First-principles data

formula  space group  system  functional  result
FeAsP  Pmn21, orthorhombic  evaluated at temperature T = 600 K  DFT-r2SCAN  κph 19 W m⁻¹ K⁻¹; phonon thermal conductivity of the isotopically pure crystal 19 W m⁻¹ K⁻¹; polycrystalline lattice thermal conductivity (100 nm grain size) 14 W m⁻¹ K⁻¹; lattice contribution to the thermal diffusivity 6.6 mm²/s; isochoric heat capacity Cv 2.89 MJ/(m³ K); specific-heat-weighted anharmonic phonon linewidth in percent of frequency 0.60
CrON  C2/m, monoclinic  evaluated at temperature T = 600 K  DFT-r2SCAN  κph 16 W m⁻¹ K⁻¹; phonon thermal conductivity of the isotopically pure crystal 16 W m⁻¹ K⁻¹; polycrystalline lattice thermal conductivity (100 nm grain size) 12 W m⁻¹ K⁻¹; lattice contribution to the thermal diffusivity 3.6 mm²/s; isochoric heat capacity Cv 4.36 MJ/(m³ K); specific-heat-weighted anharmonic phonon linewidth in percent of frequency 1.6
TiOBr  Pmmn, orthorhombic  evaluated at temperature T = 600 K  r2SCAN+U+rVV10  lattice thermal conductivity κL in the a direction 4.8 W m⁻¹ K⁻¹; lattice thermal conductivity κl in the b direction 6.9 W m⁻¹ K⁻¹; lattice thermal conductivity κl in the c direction 0.59 W m⁻¹ K⁻¹
Sn2TeAt2  R-3m, rhombohedral  evaluated at temperature T = 300 K  r2SCAN+rVV10  κph 0.97 W m⁻¹ K⁻¹; phonon thermal conductivity of the isotopically pure crystal 0.98 W m⁻¹ K⁻¹; polycrystalline lattice thermal conductivity (100 nm grain size) 0.79 W m⁻¹ K⁻¹; lattice contribution to the thermal diffusivity 0.91 mm²/s; isochoric heat capacity Cv 1.07 MJ/(m³ K); specific-heat-weighted anharmonic phonon linewidth in percent of frequency 6.0
I-phase Cu2MoS4  -  evaluated at temperature T = 300 K  r2SCAN+rVV10  lattice thermal conductivity κL in the a direction 9.6 W m⁻¹ K⁻¹; lattice thermal conductivity κl in the b direction 9.6 W m⁻¹ K⁻¹; lattice thermal conductivity κl in the c direction 1.8 W m⁻¹ K⁻¹
Ga2S3  Cmc21, orthorhombic  evaluated at temperature T = 300 K  r2SCAN+rVV10  lattice thermal conductivity κL in the a direction 3.5 W m⁻¹ K⁻¹; lattice thermal conductivity κl in the b direction 0.98 W m⁻¹ K⁻¹; lattice thermal conductivity κl in the c direction 4.3 W m⁻¹ K⁻¹
Ba2Mg2B2TeO10  Cmce  at 300 K  DFT-r2SCAN  κph 3.2 W m⁻¹ K⁻¹; phonon thermal conductivity of the isotopically pure crystal 3.2 W m⁻¹ K⁻¹; polycrystalline lattice thermal conductivity (100 nm grain size) 2.6 W m⁻¹ K⁻¹; lattice contribution to the thermal diffusivity 1.4 mm²/s; isochoric heat capacity Cv 2.36 MJ/(m³ K); specific-heat-weighted anharmonic phonon linewidth in percent of frequency 2.5
Mg2FeAsO6  R3, rhombohedral  evaluated at temperature T = 300 K  r2SCAN+U  lattice thermal conductivity κL in the a direction 12 W m⁻¹ K⁻¹; lattice thermal conductivity κl in the b direction 12 W m⁻¹ K⁻¹; lattice thermal conductivity κl in the c direction 12 W m⁻¹ K⁻¹